Calculated properties

With HSE06, we obtain for Zn-site Rh in tetragonal MgZnSe2 (space group P-4m2, no. 115) (ordered structure, atoms exchanged with the bulk elements) (remark: a hybrid suits this metal reservoir poorly; not checked against measurements) a formation energy with Fermi level in mid gap of 2.08 eV, a most stable charge with Fermi level in mid gap of 0.00 e, a formation energy with Fermi level at valence band top (charge +1) of 1.57 eV, a formation energy with Fermi level at valence band top (charge 0) of 2.08 eV and a formation energy with Fermi level at valence band top (charge -1) of 4.26 eV.

With r2SCAN with HSE06 band edges, we obtain for In-site Cd in cubic InAl3As4 (space group P-43m, no. 215) (ordered structure, atoms exchanged with the bulk elements) (remark: not checked against measurements) a formation energy with Fermi level in mid gap of 0.59 eV and a most stable charge with Fermi level in mid gap of -1 e.

Calculations on Ta-site Be in ferroelectric LiTaO3 (space group R3c, no. 161) (using elemental reference phases for the atomic chemical potentials) with r2SCAN with HSE06 band edges (remark: not checked against measurements) yield a formation energy with Fermi level in mid gap of 6.39 eV and a most stable charge with Fermi level in mid gap of -3 e.

Calculations on a Cr interstitial defect in HfZrO4 (space group P2_1, no. 4) (ordered alloy, at the chemical-potential limit that minimizes the defect formation energy, μ_Cr = 0 eV referenced to the element) with r2SCAN with HSE06 band edges (remark: a lower state may be missing; not checked against measurements) yield a formation energy with Fermi level in mid gap of 1.61 eV.